{"formula": "Si(110) with a monolayer of H (one on each outermost Si atom)", "case": "etch step (*Si)(*SiH)SiCl2 + HCl(g) → (*Si)SiCl3 + *SiH2 (HCl breaking the Si-Si chain bond; once the site has reacted with 1 HCl), simulation cell of 1.25 nm²", "xc": "rev-vdW-DF2//r²SCAN+rVV10", "remark": "not checked against measurements", "adsorption energy before reaction (negative if bound) [eV]": -0.21, "reaction energy (from the separated reactants to the product) [eV]": 0.42}
{"formula": "α-cristobalite SiO2(101) at a single-silanol coverage of 4.9 groups/nm²", "case": "etch step (*O)3SiF + CHF3(g) → (*O)2SiF2 + *OCHF2 (CHF3 breaking the Si-O back bond), simulation cell of 1.63 nm²", "xc": "rev-vdW-DF2//r²SCAN+rVV10", "remark": "not checked against measurements", "adsorption energy before reaction (negative if bound) [eV]": -0.32, "reaction energy (from the separated reactants to the product) [eV]": 0.48}